First-principles data

With DFT (PBEsol), we obtain for Sc$_{2}$SeO (R$\bar{3}$m, rhombohedral) an elastic Debye temperature of 529.1 K. Calculations on GaNi$_{2}$Lu$_{2}$ (Immm, orthorhombic) with DFT (r2SCAN) yield an elastic Debye temperature of 267.2 K. Calculations on LuCoZn (Imma) with DFT (r2SCAN) yield an elastic Debye temperature of 303.1 K. With PET-OMAD-S (machine-learned potential), we obtain for thortveitite-type scandium disilicate an elastic Debye temperature of 669.6 K. Calculations on BeHgGeS4 (I-4) with DFT (PBEsol) yield an elastic Debye temperature of 285.1 K. With DFT (PBEsol), we obtain for Au$_{2}$RuZr (P4/mmm, tetragonal) an elastic Debye temperature of 308.6 K. Calculations on AuPtNb$_{2}$ (I4/mmm, tetragonal) with DFT (PBEsol) yield an elastic Debye temperature of 332.4 K. With DFT (PBEsol), we obtain for ordered In$_{0.75}$Ga$_{0.25}$P$_{0.25}$Sb$_{0.75}$ (R3m, rhombohedral) an elastic Debye temperature of 221.2 K. Calculations on Mo$_{4}$W$_{3}$Ta (Pmm2, orthorhombic) with DFT (PBEsol) yield an elastic Debye temperature of 369.9 K. With PBEsol+U, we obtain for Ba2SnOS3 (Immm) an elastic Debye temperature of 282.7 K. With DFT (PBEsol), we obtain for CsSnTe3 (P-1) an elastic Debye temperature of 93.86 K. Calculations on In$_{2}$CdSeTe$_{3}$ (P1, triclinic) with PET-OMat-S+D3(BJ) (machine-learned potential) yield an elastic Debye temperature of 168.3 K. Calculations on ordered ScSe$_{0.5}$Te$_{0.5}$ (R$\bar{3}$m, rhombohedral) with DFT (PBEsol) yield an elastic Debye temperature of 306.7 K. Calculations on Mg$_2$ZnAsClI$_2$ (Pm) with DFT (PBEsol) yield an elastic Debye temperature of 153.4 K. With DFT (PBEsol), we obtain for In4AlAs3Sb2 (R3m) an elastic Debye temperature of 228.5 K. With MACE-MPA-0 (machine-learned potential), we obtain for Cu$_{3}$SrS$_{3}$O (Pm, monoclinic) an elastic Debye temperature of 234.0 K.